Simulation summary

- SrC3 (space group P63/mmc): PET-MAD, harmonic, on a structure that the potential relaxed and DFT didn't MLIP-predicted lowest ω_opt(Γ) (< 0 if imaginary) 33 cm-1, highest Γ-point phonon frequency without LO-TO splitting (machine-learning potential) 1678 cm-1, lowest cell-doubling zone-boundary phonon frequency (MLIP, imaginary modes shown as negative) 20 cm-1, most negative phonon frequency (MLIP, 0 if no imaginary modes) 0 cm-1, phonon ω_max (MLIP) 1678 cm-1, ⟨ωph⟩ (ML potential) 567 cm-1
- Ti2CrSn4 (space group Pbcm): PET-OMat, harmonic, on a structure that the potential relaxed and DFT didn't MLIP-predicted lowest ω_opt(Γ) (< 0 if imaginary) -18 cm-1, highest Γ-point phonon frequency without LO-TO splitting (machine-learning potential) 267 cm-1, lowest cell-doubling zone-boundary phonon frequency (MLIP, imaginary modes shown as negative) -18 cm-1, most negative phonon frequency (MLIP, 0 if no imaginary modes) -18 cm-1, phonon ω_max (MLIP) 267 cm-1
- Ba2WPN5 (space group Pnma): PET-MAD, harmonic, on a structure that the potential relaxed and DFT didn't MLIP-predicted lowest ω_opt(Γ) (< 0 if imaginary) 48 cm-1, highest Γ-point phonon frequency without LO-TO splitting (machine-learning potential) 1101 cm-1, lowest cell-doubling zone-boundary phonon frequency (MLIP, imaginary modes shown as negative) 33 cm-1, most negative phonon frequency (MLIP, 0 if no imaginary modes) 0 cm-1, phonon ω_max (MLIP) 1101 cm-1, ⟨ωph⟩ (ML potential) 392 cm-1
- NbCuAu3As3 (space group Cm): PET-MAD, harmonic, on a structure that the potential relaxed and DFT didn't MLIP-predicted lowest ω_opt(Γ) (< 0 if imaginary) 6 cm-1, highest Γ-point phonon frequency without LO-TO splitting (machine-learning potential) 285 cm-1, lowest cell-doubling zone-boundary phonon frequency (MLIP, imaginary modes shown as negative) 3 cm-1, most negative phonon frequency (MLIP, 0 if no imaginary modes) 0 cm-1, phonon ω_max (MLIP) 289 cm-1, ⟨ωph⟩ (ML potential) 132 cm-1
- NiCu4P2 (space group Ibam): PET-MAD, harmonic, on a structure that the potential relaxed and DFT didn't MLIP-predicted lowest ω_opt(Γ) (< 0 if imaginary) -34 cm-1, highest Γ-point phonon frequency without LO-TO splitting (machine-learning potential) 361 cm-1, lowest cell-doubling zone-boundary phonon frequency (MLIP, imaginary modes shown as negative) -39 cm-1, most negative phonon frequency (MLIP, 0 if no imaginary modes) -39 cm-1, phonon ω_max (MLIP) 367 cm-1
- Y2Te2S (space group Cmcm): PET-MAD, harmonic, on a structure that the potential relaxed and DFT didn't MLIP-predicted lowest ω_opt(Γ) (< 0 if imaginary) 47 cm-1, highest Γ-point phonon frequency without LO-TO splitting (machine-learning potential) 284 cm-1, lowest cell-doubling zone-boundary phonon frequency (MLIP, imaginary modes shown as negative) 30 cm-1, most negative phonon frequency (MLIP, 0 if no imaginary modes) 0 cm-1, phonon ω_max (MLIP) 292 cm-1, ⟨ωph⟩ (ML potential) 135 cm-1
- SnNbF6 (space group P42/nmc): PET-MAD, harmonic, on a structure that the potential relaxed and DFT didn't MLIP-predicted lowest ω_opt(Γ) (< 0 if imaginary) 38 cm-1, highest Γ-point phonon frequency without LO-TO splitting (machine-learning potential) 576 cm-1, lowest cell-doubling zone-boundary phonon frequency (MLIP, imaginary modes shown as negative) 22 cm-1, most negative phonon frequency (MLIP, 0 if no imaginary modes) 0 cm-1, phonon ω_max (MLIP) 576 cm-1, ⟨ωph⟩ (ML potential) 266 cm-1
- Cu5InTe4 (space group P3m1): PET-MAD, harmonic, on a structure that the potential relaxed and DFT didn't MLIP-predicted lowest ω_opt(Γ) (< 0 if imaginary) -12 cm-1, highest Γ-point phonon frequency without LO-TO splitting (machine-learning potential) 203 cm-1, lowest cell-doubling zone-boundary phonon frequency (MLIP, imaginary modes shown as negative) -42 cm-1, most negative phonon frequency (MLIP, 0 if no imaginary modes) -42 cm-1, phonon ω_max (MLIP) 207 cm-1
- GeNbO (space group P-421m): PET-OMat, harmonic, on a structure that the potential relaxed and DFT didn't MLIP-predicted lowest ω_opt(Γ) (< 0 if imaginary) -81 cm-1, highest Γ-point phonon frequency without LO-TO splitting (machine-learning potential) 774 cm-1, lowest cell-doubling zone-boundary phonon frequency (MLIP, imaginary modes shown as negative) -81 cm-1, most negative phonon frequency (MLIP, 0 if no imaginary modes) -81 cm-1, phonon ω_max (MLIP) 774 cm-1
- Sr3O2(SO4) (space group P-1): PET-MAD, harmonic, on a structure that the potential relaxed and DFT didn't MLIP-predicted lowest ω_opt(Γ) (< 0 if imaginary) 9 cm-1, highest Γ-point phonon frequency without LO-TO splitting (machine-learning potential) 1222 cm-1, lowest cell-doubling zone-boundary phonon frequency (MLIP, imaginary modes shown as negative) 1 cm-1, most negative phonon frequency (MLIP, 0 if no imaginary modes) 0 cm-1, phonon ω_max (MLIP) 1222 cm-1, ⟨ωph⟩ (ML potential) 360 cm-1
- AlO(NO3) (space group Pca21): PET-MAD, harmonic, on a structure that the potential relaxed and DFT didn't MLIP-predicted lowest ω_opt(Γ) (< 0 if imaginary) 70 cm-1, highest Γ-point phonon frequency without LO-TO splitting (machine-learning potential) 1746 cm-1, lowest cell-doubling zone-boundary phonon frequency (MLIP, imaginary modes shown as negative) 33 cm-1, most negative phonon frequency (MLIP, 0 if no imaginary modes) 0 cm-1, phonon ω_max (MLIP) 1751 cm-1, ⟨ωph⟩ (ML potential) 564 cm-1
- PdAl2O4 (space group P2/m): PET-MAD, harmonic, on a structure that the potential relaxed and DFT didn't MLIP-predicted lowest ω_opt(Γ) (< 0 if imaginary) 18 cm-1, highest Γ-point phonon frequency without LO-TO splitting (machine-learning potential) 947 cm-1, lowest cell-doubling zone-boundary phonon frequency (MLIP, imaginary modes shown as negative) 9 cm-1, most negative phonon frequency (MLIP, 0 if no imaginary modes) 0 cm-1, phonon ω_max (MLIP) 957 cm-1, ⟨ωph⟩ (ML potential) 450 cm-1
- AuBO2 (space group P21): PET-MAD, harmonic, on a structure that the potential relaxed and DFT didn't MLIP-predicted lowest ω_opt(Γ) (< 0 if imaginary) 2 cm-1, highest Γ-point phonon frequency without LO-TO splitting (machine-learning potential) 1473 cm-1, lowest cell-doubling zone-boundary phonon frequency (MLIP, imaginary modes shown as negative) -3 cm-1, phonon ω_max (MLIP) 1473 cm-1
- Ti2Si5 (space group P-4m2): PET-MAD, harmonic, on a structure that the potential relaxed and DFT didn't MLIP-predicted lowest ω_opt(Γ) (< 0 if imaginary) 14 cm-1, highest Γ-point phonon frequency without LO-TO splitting (machine-learning potential) 563 cm-1, lowest cell-doubling zone-boundary phonon frequency (MLIP, imaginary modes shown as negative) 6 cm-1, most negative phonon frequency (MLIP, 0 if no imaginary modes) 0 cm-1, phonon ω_max (MLIP) 563 cm-1, ⟨ωph⟩ (ML potential) 290 cm-1
- Be3Sb2P4 (space group C2/m): PET-MAD, harmonic, on a structure that the potential relaxed and DFT didn't MLIP-predicted lowest ω_opt(Γ) (< 0 if imaginary) 18 cm-1, highest Γ-point phonon frequency without LO-TO splitting (machine-learning potential) 639 cm-1, lowest cell-doubling zone-boundary phonon frequency (MLIP, imaginary modes shown as negative) 12 cm-1, most negative phonon frequency (MLIP, 0 if no imaginary modes) 0 cm-1, phonon ω_max (MLIP) 639 cm-1, ⟨ωph⟩ (ML potential) 313 cm-1